Computed values

r2SCAN gives a thin (010)-oriented layer of GaFeSc₄ (thickness t ≈ 12 Å (ordered-cell indices), Ti substitution at the outermost Sc sites) a D(E) averaged from about 0.2 eV below to about 0.2 eV above EF of 0.921 states/eV per atom.
BEEF-vdW gives the (010) surface of CaLa2Ni4Ga2 (C2/m) (8.3 Å film) a D(E) averaged from about 0.2 eV below to about 0.2 eV above EF of 0.865 states/eV per atom.